Simulation summary

[HSE06 on r2SCAN geometries] amorphous In2O3, In atom (bonded to 6 O; 2.85 Å from the defect) at interstitial H (charge -1; as a hydroxyl; nearest metals In at 2.3 Å, In at 2.6 Å, In at 2.7 Å, In at 2.8 Å and In at 3.0 Å) (remark: such values missed their lab check, which had only other elements; a learned potential made the glass; it may ionize in a larger cell; metals trap two of the electrons, and in HSE06 such forms are almost never as stable as charge +1; includes a lasting rearrangement of the glass): ¹¹⁵In quadrupole coupling C_Q (eQV_zz/h) = 341 MHz
[DFT-r2SCAN] amorphous 10:1:1 indium-gallium-zinc oxide, In atom (with a share of the trapped electrons; neighbours O at 2.11, 2.14, 2.24, 2.29 and 2.31 Å; nearest metal In at 2.88 Å; 1.91 Å from the defect) at an O vacancy (charge 0; the missing O was bonded to 3 In; nearest metals In at 1.3 Å, In at 1.9 Å, In at 2.5 Å, In at 3.6 Å and In at 3.6 Å) (remark: such values missed their lab check, which had only other elements; a learned potential made the glass; includes a lasting rearrangement of the glass): ¹¹⁵In quadrupole coupling C_Q (eQV_zz/h) = -207 MHz, EFG tensor asymmetry = 0.63
[HSE06 on r2SCAN geometries] non-crystalline InGaZnO4 formed by cooling at 3 kelvin per picosecond, In atom (bonded to 6 O; 3.92 Å from the defect) (the higher in coupling of 2 such) at an O vacancy holding one H (charge +1; as H on metal; the missing O was bonded to 2 In and 1 Ga; nearest metals Ga at 1.8 Å, In at 2.0 Å, In at 2.4 Å, Zn at 3.2 Å and Zn at 3.3 Å) (remark: such values missed their lab check, which had only other elements; a learned potential made the glass): ¹¹⁵In quadrupole coupling C_Q (eQV_zz/h) = 241 MHz
[LAK on r2SCAN geometries] non-crystalline In-Zn oxide of metal composition In:Zn = 5:1, In atom (neighbours O at 2.01, 2.04, 2.09 and 2.10 Å; nearest metal In at 3.16 Å; 2.5 Å from the defect) at interstitial H (charge +1; as a hydroxyl; nearest metals In at 2.5 Å, In at 2.7 Å, In at 2.8 Å, In at 2.8 Å and In at 2.9 Å) (remark: such values missed their lab check, which had only other elements; a learned potential made the glass): ¹¹⁵In quadrupole coupling C_Q (eQV_zz/h) = -211 MHz, EFG tensor asymmetry = 0.35
[DFT-r2SCAN] amorphous In-Ga-Zn oxide (In:Ga:Zn = 1:1:2), In atom (bonded to 6 O at 2.11 to 2.32 Å), defect-free, quenched sample 4 (remark: such values missed their lab check, which had only other elements; a learned potential made the glass): ¹¹⁵In quadrupole coupling C_Q (eQV_zz/h) = 170 MHz, EFG tensor asymmetry = 0.41
[DFT-r2SCAN] non-crystalline In-Zn oxide of metal composition In:Zn = 1:1, In atom (bonded to 6 O; to 5 O without the defect; 3.55 Å from the defect) at an O vacancy holding one H (charge +1; as H on metal; the missing O was bonded to 4 In; nearest metals In at 2.1 Å, In at 2.1 Å, In at 2.4 Å, In at 2.5 Å and In at 3.6 Å) (remark: such values missed their lab check, which had only other elements; a learned potential made the glass): ¹¹⁵In quadrupole coupling C_Q (eQV_zz/h) = 170 MHz, EFG tensor asymmetry = 0.52
[LAK on r2SCAN geometries] amorphous In-Zn oxide (In:Zn = 1:3), In atom (bonded to 4 O at 2.07 to 2.09 Å), defect-free, quenched sample 1 (remark: such values missed their lab check, which had only other elements; a learned potential made the glass; the sign means little, as η is near 1): ¹¹⁵In quadrupole coupling C_Q (eQV_zz/h) = 139 MHz
[HSE06 on r2SCAN geometries] amorphous 2:3:1 indium-gallium-zinc oxide, In atom (bonded to 5 O; 2.86 Å from the defect) at interstitial H (charge +1; as a hydroxyl; nearest metals In at 2.7 Å, In at 2.8 Å, In at 2.9 Å, In at 2.9 Å and In at 3.0 Å) (remark: such values missed their lab check, which had only other elements; a learned potential made the glass): ¹¹⁵In quadrupole coupling C_Q (eQV_zz/h) = 336 MHz
[LAK on r2SCAN geometries] amorphous 2:1:3 indium-gallium-zinc oxide, In atom (neighbours O at 2.04, 2.05, 2.20, 2.24 and 2.34 Å; nearest metal In at 3.21 Å; 2.52 Å from the defect) at an O vacancy (charge +2; the missing O was bonded to 2 In and 2 Zn; nearest metals Zn at 2.5 Å, Zn at 2.5 Å, In at 2.5 Å, In at 3.0 Å and Zn at 3.1 Å) (remark: such values missed their lab check, which had only other elements; a learned potential made the glass): ¹¹⁵In quadrupole coupling C_Q (eQV_zz/h) = -391 MHz, EFG tensor asymmetry = 0.42
[LAK on r2SCAN geometries] amorphous In-Ga-Zn oxide (In:Ga:Zn = 2:1:1), In atom (bonded to 5 O and 1 H; to 6 O without the defect; 2.07 Å from the defect) at an O vacancy holding one H (charge +1; as H on metal; the missing O was bonded to 2 In and 1 Ga; nearest metals In at 2.1 Å, In at 2.1 Å, Ga at 2.8 Å, Zn at 3.7 Å and Ga at 3.9 Å) (remark: such values missed their lab check, which had only other elements; a learned potential made the glass; includes a lasting rearrangement of the glass): ¹¹⁵In quadrupole coupling C_Q (eQV_zz/h) = 168 MHz
[DFT-r2SCAN] amorphous In-Ga oxide (In:Ga = 3:1), In atom (bonded to 6 O at 2.12 to 2.32 Å), defect-free, quenched sample 2 (remark: such values missed their lab check, which had only other elements; a learned potential made the glass): ¹¹⁵In quadrupole coupling C_Q (eQV_zz/h) = -195 MHz, EFG tensor asymmetry = 0.79
[DFT-r2SCAN] amorphous In-Zn oxide (In:Zn = 2:1), In atom (bonded to 5 O at 2.05 to 2.20 Å), defect-free, quenched sample 2 (remark: such values missed their lab check, which had only other elements; a learned potential made the glass): ¹¹⁵In quadrupole coupling C_Q (eQV_zz/h) = 314 MHz, EFG tensor asymmetry = 0.58